Calculated properties

Formula & System & Theory & Remark & ¹⁷O NMR quadrupolar coupling parameter C_Q [MHz] & Asymmetry η$_Q$ of the quadrupole coupling tensor \\
\hline
indium zinc oxide (amorphous, 1 In per 3 Zn) & O atom (bonded to 1 In and 2 Zn at 1.85 to 2.06 Å), undefected host, quenched structure no. 6 & r2SCAN & such values missed their lab check; a learned potential made the glass & 4.84 & 0.21 \\